Computed values

According to rev-vdW-DF2, substitutional Ru at a site 4.5 Å below the Ti(0001) surface (remark: magnetic, but relaxed without spin) has a height of the ruthenium atom over the uppermost atoms of the pristine surface of -4.56 Å, a deviation of the ruthenium atom from the regular lattice position of 0.53 Å, a Ru–Ti NN distance of 2.60 Å, a QTAIM charge of Ru of -2.11 e and a largest atomic displacement in the host lattice of 0.45 Å. According to rev-vdW-DF2, Ru_Pt in PtSi(011) (Si-terminated, site depth 4.0 Å) (unit cell with b < a < c) has a height of the ruthenium atom over the uppermost atoms of the pristine surface of -3.94 Å, a deviation of the ruthenium atom from the regular lattice position of 0.03 Å, a Ru–Si NN distance of 2.36 Å, a Ru–Pt NN distance of 2.88 Å, a QTAIM charge of Ru of -0.70 e and a largest atomic displacement in the host lattice of 0.12 Å.